DFT results

| crystal | case | functional | remark | reaction energy of filling the O vacancy (negative if favourable) (from ½F2, charge 0 when empty and +1 when filled, Fermi level at the conduction band minimum) [eV] | reaction energy of filling the O vacancy (negative if favourable) (from ½F2, charge +2 when empty and +1 when filled, Fermi level at the conduction band minimum) [eV] |
|---|---|---|---|---|---|
| F_O in a-InGaZnO4 (cooling rate 3 K/ps) | in place of an O atom that had two Ga neighbors at 1.84 and 1.86 Å and one In neighbor at 2.20 Å | r2SCAN | a learned potential made the glass; not checked against measurements; one site in one model | -4.52 | -5.74 |